Task: estimate the r2SCAN+rVV10 result for TmAgTe2 (space group P-3m1).
Answer: shear elastic modulus 22.2 GPa, modulus of elasticity in tension 58.8 GPa, Poisson's ratio 0.33, crystallographic density Dx 7.99 g/cm3, bulk modulus 56.8 GPa and universal elastic anisotropy (AU) 0.33
Measurements on TmAgTe2 (trigonal, CuScS2 type, P3m1) find a density of 7.93 g/cm³ (X-ray).

Task: estimate the DFT-r2SCAN result for Ra2ZnMoO6 (space group Fm-3m, #225).
Answer: shear elastic modulus 49.6 GPa, modulus of elasticity in tension 132 GPa, Poisson's ratio 0.33, crystallographic density Dx 8.45 g/cm3, bulk modulus 133 GPa and universal elastic anisotropy (AU) 3.2